First-principles data

Ta2MoAsP2 (Amm2)
functional: HSE06
remark: doubtful: it includes the strain energy of another functional's geometry
formation energy: -0.82 eV per atom

Hf2TiMnAl3 (P6mm)
functional: LDA
remark: doubtful: it includes the strain energy of another functional's geometry
formation energy: -0.22 eV per atom

Tl4SbAsBi2 (I-4)
functional: r2SCAN
formation energy: 0.13 eV per atom

AuAgS2 (C2/m)
functional: LDA
formation energy: -0.13 eV per atom

YIn2Sc2N5 (R3m)
functional: PBEsol
formation energy: -1.09 eV per atom

Ti2PbSnO6 (I4mm)
functional: r²SCAN+rVV10
remark: doubtful: it includes the strain energy of another functional's geometry
formation energy: -2.60 eV per atom

MgBa2O3 (Immm)
functional: r²SCAN+D4
formation energy: -2.62 eV per atom

SnPd3 (Pmmn)
functional: r2SCAN
formation energy: -0.49 eV per atom